Calculations on the scandium niobium germanide ScNbGe [I4/mmm] with r2SCAN+SOC yield a computed E_g of 0.0 eV.
With HSE03, we obtain for Sc4Se3Te3 [C2/m] a computed E_g of 0.8 eV.